DFT results

PET-OMAD-S (machine-learned potential) predicts that ZrGe (space group Cmcm) (-3% biaxial strain in the (001) plane) has a V/N of 17.7 Å³ per atom.

r²SCAN-L gives Ti5Al (space group Cmmm) a DOS near E_F (about ±0.2 eV) of 1.265 states/eV per atom.

rev-vdW-DF2 predicts that tetragonal Sc4HfCd (space group #123) (remark: doubtful: it includes the strain energy of another functional's geometry) has a formation energy per atom of -0.08 eV atom⁻¹.

PBEsol predicts that tetragonal Pd2AgGa (space group #123) has an electrical resistivity at 300 K of 4.8 μΩ cm.